{"formula": "amorphous SiO2 with 4.1 Si-CH3 per nm²", "case": "C atom (in a molecule with no bond to the surface; bonded to H and 2 C; one of 5 alike) of intact adsorbed SiPh(OMe)3, coverage 0.69 per nm²", "xc": "PBEsol ΔSCF on r2SCAN+rVV10 geometries", "remark": "its lab check passed, but had no case like this; one small patch, and a learned potential made the glass", "C 1s core-level binding energy (CLBE, from the surface's pre-adsorption vacuum level, aligned to one measured peak) [eV]": 289.14}
{"formula": "Si(100)-(2×1) slab with one OH at the same end of every dimer in a row and one H at the opposite end", "case": "C atom (in a molecule with no bond to the surface; bonded to 2 H, O and C) of intact adsorbed EtOH, at a coverage of 0.85/nm²", "xc": "r2SCAN ΔSCF on r2SCAN+rVV10 geometries", "C 1s core-level binding energy (CLBE, from the surface's pre-adsorption vacuum level, aligned to one measured peak) [eV]": 290.87}